LaCuGa6 in P4/mmm, at the lattice parameters of LaAgGa6 by HSE06 hybrid DFT → DOS near EF (about ±0.2 eV) 0.186 states/eV per atom